Computed values

r2SCAN gives Ni on In's site in bixbyite In2O3 (space group Ia-3) (charge +1, on the In site with 6 O at 2.18 Å) (remark: such values missed their lab check, which had only other elements) an initial-state chemical shift of the In 3d binding energy with respect to the defect-free host, averaged over 6 atoms located 3.3 Å from the center of the defect of 0.38 eV and an initial-state chemical shift of the In 3d binding energy with respect to the defect-free host, averaged over 3 atoms located 3.8 Å from the center of the defect of 0.40 eV.